Calculated properties

At the HSE06 hybrid DFT level, iron diarsenide (space group #58) shows a calculated Eg of 1.30 eV. In experiments on FeAs2 (Pnnm), the band gap is 0.2 eV (marcasite/loellingite type, 300 to 550 K, thermal gap, from slope Eg/2kT, resistivity vs temperature).